{"formula": "NiCo3MoSi7", "sg": "Pmm2, #25", "xc": "vdW-DF2", "density of states within about 0.4 eV of the Fermi level [states/eV per atom]": 0.292}
{"formula": "Ti5Ge3O", "sg": "P63/mcm", "xc": "PBEsol", "density of states within about 0.4 eV of the Fermi level [states/eV per atom]": 0.567}